DFT results

Q: What does RPBE-D3(0) on r2SCAN+rVV10 geometries give for a lone H2O molecule on free-standing graphene with a one-ring nanopore of six missing atoms (in the physisorbed state) (remark: the molecule can also react with the sheet)?
A: The largest antiparallel atomic moment, magnitude in the PAW sphere is 0.52 μB and the μ_max (PAW sphere) is 0.52 μB.